With DD-r²SCANH with spin-orbit coupling, we obtain for Hf₄O₃₂SnSr₂₃ (space group No. 65) a computed band-gap energy of 4.54 eV. Calculations on Sr4TiSn5O16 (space group Cm) with r²SCANh yield a computed band-gap energy of 3.52 eV. With r²SCAN, we obtain for Ca₂Pd₃ (space group No. 64) a computed band-gap energy of 0.00 eV. With HSE, we obtain for CuHo₂S (space group No. 63) (remark: 4f levels left out) a computed band-gap energy of 0.00 eV. With HSE, we obtain for NdCuS2 (space group P21/c) (remark: 4f levels left out) a computed band-gap energy of 2.06 eV. Calculations on Ba₈Nb₄O₂₄Ti₃ (space group No. 156) with HSE yield a computed band-gap energy of 3.64 eV. Calculations on CaGa₃LaO₇ (space group No. 35) with HSE yield a computed band-gap energy of 5.03 eV. Calculations on AlBCu₂Se₄ (space group No. 82) with DD-r²SCANH with spin-orbit coupling yield a computed band-gap energy of 2.70 eV. With r²SCAN, we obtain for GeIn₅ (space group No. 65) a computed band-gap energy of 0.00 eV. With r²SCAN+rVV10, we obtain for Nb₅S₂Se₂ (space group No. 12) a computed band-gap energy of 0.00 eV. Calculations on Gd₂MgO₆Pt (space group No. 14) with HSE yield a computed band-gap energy of 3.91 eV. With HSE, we obtain for Mg₂O₈V₃ (space group No. 186) a computed band-gap energy of 2.41 eV. Calculations on lutetium tritelluride (LuTe₃) (space group No. 63) with optB86b-vdW yield a computed band-gap energy of 0.00 eV. Calculations on CuNTi₃ (space group No. 63) with HSE yield a computed band-gap energy of 0.00 eV. Calculations on BaNaSn (space group No. 44) with HSE06 with spin-orbit coupling yield a computed band-gap energy of 0.07 eV. Calculations on Zr2GeTe (space group P63/mmc) (no spin) with r²SCAN+rVV10 yield a computed band-gap energy of 0.00 eV.